cubic NiPdCuSn [#216] | SCAN+rVV10 (remark: doubtful: it includes the strain energy of another functional's geometry) | enthalpy of mixing ΔH_mix from the Fm-3m end members Ni2CuSn and Pd2CuSn 45.08 meV atom⁻¹
monoclinic LaPO4 [#14], F-on-O substitution (site 2 of 4), substituted fraction x = 1/16 | PBEsol+D3 | cell spin magnetic moment 1 μ_B | largest on-site spin moment 0.348 μ_B
tetragonal RhNi2Zn3 [#123], Pt-on-Ni substitution, substituted fraction x = 1/8 | r2SCAN | lattice parameter a 2.939 Å | c-axis lattice parameter 8.606 Å | average nearest-neighbor distance at the 14-coordinate dopant site 2.715 Å | per-atom volume change ΔV/V_0 1.922 %
rhombohedral GeSi13 [#160] | B3LYP | computed widest DOS gap near the Fermi level E_F 1.816 eV | computed HOMO-LUMO gap 1.816 eV
Li4SeO5 [C2/c], (001) surface, 7.8 Å film | r2SCAN | computed bandgap 3.50 eV
PtV2Te6, Cl substituting for Te (next to 1 Pt and 2 V) in a sheet, 1 in 18 | PBEsol | work function 4.85 eV
orthorhombic AuInTe2 [#49], two-dimensional crystal, number of layers: 2 | r2SCAN+rVV10 | energy of cleavage 0.33 J/m²
Ba3SbO6 [R-3] | r2SCAN | lattice parameter a 6.390 Å | c-axis lattice parameter 14.86 Å
orthorhombic La2PtNi4Sb3 [#21] | HSE06 | density of states within about 0.4 eV of the Fermi energy 0.458 states/eV per atom
rhombohedral CsYbS2 [#166] | HSE06 (remark: 4f levels left out) | computed direct band gap 3.752 eV
A-site-ordered perovskite CaPd3V4O12, Ga-on-vanadium substitution, substituted fraction x = 1/8 | PBEsol | density of states within about 0.4 eV of the Fermi energy 0.466 states/eV per atom | spin polarisation of the electronic states near the Fermi level 41.28 % | cell spin magnetic moment 5.752 μ_B | largest on-site spin moment 0.803 μ_B
trigonal Sn2GeSi9 [#156], neutral Si vacancy (site 3 of 9), 48-site supercell | r2SCAN | mean outward NN displacement Δr around the defect -0.501 Å | greatest distance moved by any host atom 2.056 Å